Formula & Case & Functional & Remark & TS energy vs. gas-phase reactant [eV] \\
\hline
decomposition of surface-bound N₂H₄ to surface-bound NH₂NH and H on Mo(110) with 2.7 coadsorbed N(CH₃)₂ per nm² & 1.12 nm² cell & optB88-vdW//rev-vdW-DF2 & the same calculation in rev-vdW-DF2 missed its lab check on clean surfaces' barriers; any barrier to entering the layer is left out & -0.89 \\